DFT results

Formula & Functional & HR factor S & Stark dipole moment [D] & E$_{triplet}$ − E$_{GS}$ [eV] \\
\hline
substitutional carbon complex at sites B(-1,-2), B(-1,0), N(-1,-2) and N(-1,-3) in hexagonal boron nitride under an applied strain of (+1%, +1%) & PBE & 2.71 & 17.3 & 1.42 \\